| Crystal | Space group | Method | Remark | Result |
|---|---|---|---|---|
| Ac₂MgNbO₆ | P2₁/c, No. 14 | DFT (r2SCAN) | - | volume 13.4 Å³ per atom |
| EuAcMg₂ | P4/mmm, No. 123 | DFT (r2SCAN) | - | field gradient Vzz (Mg) -0.15 ×10²¹ V/m²; field gradient's asymmetry (Mg) 0.10; quadrupole coupling size (Mg) 0.703 MHz; highest NQR line (Mg) 0.210 MHz |
| C₁₂H₁₆Cl₃N₈Rh | P1̄, No. 2 | r2SCAN+rVV10 | - | mean Bader charge (Rh) 1.23 e; mean Bader charge (C) 0.29 e; mean Bader charge (N) -0.80 e; mean Bader charge (H) 0.23 e; mean Bader charge (Cl) -0.63 e |
| NiPt₅Zn₆ | P2/m, No. 10 | DFT (r2SCAN) | - | volume 13.8 Å³ per atom |
| Pd4InSe8 | F-43m | DFT (r2SCAN) | - | interband ε2 (0.5 eV) 23; interband ε2 (0.75 eV) 29; interband ε2 (1 eV) 15; interband ε2 (1.25 eV) 13; interband ε2 (1.5 eV) 6.5; interband ε2 (2 eV) 15 |
| Zr3NiGe3 | C2/m | DFT (r2SCAN) | - | reflectance (450 nm) 45 %; reflectance (550 nm) 48 %; reflectance (633 nm) 49 %; reflectance (650 nm) 50 % |
| Mg2Ir5GaB2 | P4/mbm | DFT (r2SCAN) | - | unscreened plasma energy of free electrons 4.66 eV; least unscreened plasma energy over polarisations 3.98 eV; sunlight absorbed by an opaque piece 47 %; daylight through a 10 nm film 31 %; mean interband ε2 from 800 to 2500 nm 24 |
| Sc₂Pt₂Ga | C2/c, No. 15 | DFT (r2SCAN) | - | resistivity times mean free path along worst axis 31.4 ×10⁻¹⁶ Ω m² |
| CsGdMnTe3 | Cmcm | r2SCAN+rVV10 | - | electron mass (along c) 2.3 m_e; electron mass (along a) 2.6 m_e; electron mass (along b) 22 m_e |
| Eu₂VSbO₇ | Ima2, No. 46 | DFT (r2SCAN) | - | electrons per atom (filled shells, Sb 5s) 0.7; band centre from the Fermi level (filled shells, Sb 5s) -10.16 eV; electrons per atom (filled shells, Sb 5p) 1.1; band centre from the Fermi level (filled shells, Sb 5p) -6.95 eV; electrons per atom (filled shells, O 2p) 4.9; band centre from the Fermi level (filled shells, O 2p) -4.53 eV |
| La₃Ni₂Al₇ | R3̄m, No. 166 | DFT (r2SCAN) | - | nearest neighbours (Ni–Al) 2.46 Å; nearest neighbours (Al–Al) 2.76 Å; nearest neighbours (La–Ni) 3.23 Å; nearest neighbours (La–Al) 3.27 Å |
| orthorhombic DyAlO₃ | - | hybrid DFT (HSE06) | 4f levels left out | calculated least direct gap 7.46 eV |